Computed values

We ran DFT-r2SCAN on As<sub>7</sub>Lu<sub>2</sub>Ni<sub>12</sub> [P-6, hexagonal] and found that its mean atomic volume is 13 Å3/atom.

When CrSi<sub>8</sub>V<sub>3</sub> [C222, orthorhombic] is calculated with DFT-r2SCAN, the mean atomic volume is 12 Å3/atom.